Calculations on tetragonal PtBaSb in I4_1md, #109 with r²SCAN+rVV10 yield an elastic constant C11 of 99.3 GPa, an elastic constant C12 of 44.3 GPa, an elastic constant C13 of 58.2 GPa, an elastic constant C33 of 137 GPa, an elastic constant C44 of 28.3 GPa and an elastic constant C66 of 32.6 GPa.
With DFT (r2SCAN), we obtain for tetragonal Al4ZnNi5 in P4/mmm, #123 an elastic constant C11 of 218 GPa, an elastic constant C12 of 155 GPa, an elastic constant C13 of 155 GPa, an elastic constant C33 of 212 GPa, an elastic constant C44 of 132 GPa and an elastic constant C66 of 132 GPa.
Calculations on tetragonal Pt3TaCa2Ge4 in P-4m2, #115 with DFT (r2SCAN) yield an elastic constant C11 of 152 GPa, an elastic constant C12 of 97.1 GPa, an elastic constant C13 of 102 GPa, an elastic constant C33 of 184 GPa and an elastic constant C66 of 41.8 GPa.
With DFT (r2SCAN), we obtain for Mg2Pt6B in Fm-3m an elastic constant C11 of 287 GPa, an elastic constant C12 of 163 GPa and an elastic constant C44 of 64.6 GPa.
With DFT (r2SCAN), we obtain for Mg8NiGa2 in C2/m an elastic constant C44 of 39.8 GPa, an elastic constant C55 of 19.3 GPa, an elastic constant C66 of 24.9 GPa, an elastic constant C15 of -9.2 GPa, an elastic constant C25 of 0.2 GPa and an elastic constant C35 of 10.7 GPa.
With DFT (r2SCAN), we obtain for monoclinic Cu2PtLa8 in C2/m, #12 an elastic constant C44 of 18.7 GPa, an elastic constant C55 of 6.3 GPa, an elastic constant C66 of 23.5 GPa, an elastic constant C15 of 2.5 GPa, an elastic constant C25 of -0.1 GPa and an elastic constant C35 of -3.6 GPa.
Calculations on monoclinic Ni5Fe in C2/m, #12 with DFT (r2SCAN) yield an elastic constant C11 of 310 GPa, an elastic constant C12 of 173 GPa, an elastic constant C13 of 159 GPa, an elastic constant C22 of 366 GPa, an elastic constant C23 of 90.3 GPa and an elastic constant C33 of 388 GPa.
Calculations on orthorhombic Ga5As3Te3 in Pmm2, #25 with r²SCAN+rVV10 yield an elastic constant C11 of 110 GPa, an elastic constant C12 of 15.6 GPa, an elastic constant C13 of 35.9 GPa, an elastic constant C22 of 103 GPa, an elastic constant C23 of 35.8 GPa and an elastic constant C33 of 83.7 GPa.
Calculations on rhombohedral PtRhRu2La6 in R3, #146 with DFT (r2SCAN) yield an elastic constant C15 of -1.5 GPa.
Calculations on orthorhombic Ti2HfSe in Cmcm, #63 with DFT (r2SCAN) yield an elastic constant C44 of 78.3 GPa, an elastic constant C55 of 87.3 GPa and an elastic constant C66 of 84.4 GPa.
With DFT (r2SCAN), we obtain for Cu2Zn8Al in C2/m (remark: elastically unstable) an elastic constant C11 of 169 GPa, an elastic constant C12 of 83.6 GPa, an elastic constant C13 of 83.7 GPa, an elastic constant C22 of 135 GPa, an elastic constant C23 of 79.5 GPa and an elastic constant C33 of 106 GPa.
With DFT (r2SCAN), we obtain for orthorhombic Al3IrSc4 in Pmmm, #47 an elastic constant C11 of 117 GPa, an elastic constant C12 of 84.9 GPa, an elastic constant C13 of 94.3 GPa, an elastic constant C22 of 189 GPa, an elastic constant C23 of 4.9 GPa and an elastic constant C33 of 208 GPa.
Calculations on orthorhombic TiO7I2 in Cmc2_1, #36 with r²SCAN+rVV10 yield an elastic constant C11 of 93.9 GPa, an elastic constant C12 of 16.3 GPa, an elastic constant C13 of 15.1 GPa, an elastic constant C22 of 66.3 GPa, an elastic constant C23 of 3.6 GPa and an elastic constant C33 of 154 GPa.
Calculations on orthorhombic PtCaBaSi3 in Fmmm, #69 with DFT (r2SCAN) yield an elastic constant C11 of 175 GPa, an elastic constant C12 of 31.4 GPa, an elastic constant C13 of 56.0 GPa, an elastic constant C22 of 105 GPa, an elastic constant C23 of 31.2 GPa and an elastic constant C33 of 156 GPa.
With r²SCAN+rVV10, we obtain for triclinic C13H17NO3 in P-1, #2 an elastic constant C45 of 3.9 GPa, an elastic constant C46 of 2.3 GPa and an elastic constant C56 of 4.3 GPa.
Calculations on Zr5Ta in Cm with DFT (r2SCAN) yield an elastic constant C11 of 149 GPa, an elastic constant C12 of 87.8 GPa, an elastic constant C13 of 69.5 GPa, an elastic constant C22 of 125 GPa, an elastic constant C23 of 90.6 GPa and an elastic constant C33 of 140 GPa.
Calculations on cubic ZnNi6Sc12 in Im-3, #204 with DFT (r2SCAN) yield an elastic constant C11 of 122 GPa, an elastic constant C12 of 57.6 GPa and an elastic constant C44 of 31.2 GPa.
Calculations on orthorhombic AlCuKF6 in Pnma, #62 with DFT (r2SCAN) (remark: elastically unstable) yield an elastic constant C11 of 99.3 GPa, an elastic constant C12 of 24.2 GPa, an elastic constant C13 of 26.6 GPa, an elastic constant C22 of 138 GPa, an elastic constant C23 of 32.4 GPa and an elastic constant C33 of 92.4 GPa.
Calculations on rhodonite (MnSiO3) with r²SCAN+U yield an elastic constant C11 of 171 GPa, an elastic constant C12 of 80.1 GPa, an elastic constant C13 of 58.1 GPa, an elastic constant C22 of 159 GPa, an elastic constant C23 of 69.4 GPa and an elastic constant C33 of 189 GPa.
Calculations on triclinic TiMg4N4 in P-1, #2 with DFT (r2SCAN) yield an elastic constant C44 of 62.9 GPa, an elastic constant C55 of 65.9 GPa, an elastic constant C66 of 77.4 GPa, an elastic constant C14 of -1.1 GPa, an elastic constant C15 of -7.7 GPa and an elastic constant C16 of -20.3 GPa.
Calculations on monoclinic CuAs2 in P2_1/c, #14 with DFT (r2SCAN) yield an elastic constant C46 of -7.8 GPa.
Calculations on cubic Sn4InMg8 in Pm-3m, #221 with DFT (r2SCAN) yield an elastic constant C11 of 63.1 GPa, an elastic constant C12 of 35.8 GPa and an elastic constant C44 of 20.3 GPa.
Calculations on tetragonal MoScBa2O6 in I4/mmm, #139 with r²SCAN+U yield an elastic constant C11 of 287 GPa, an elastic constant C12 of 93.6 GPa, an elastic constant C13 of 90.0 GPa, an elastic constant C33 of 304 GPa, an elastic constant C44 of 75.1 GPa and an elastic constant C66 of 100 GPa.
Calculations on monoclinic Ga2Cu3Ca2 in C2/m, #12 with DFT (r2SCAN) yield an elastic constant C44 of 47.3 GPa, an elastic constant C55 of 27.4 GPa, an elastic constant C66 of 13.4 GPa, an elastic constant C15 of -12.9 GPa, an elastic constant C25 of 0.6 GPa and an elastic constant C35 of 22.0 GPa.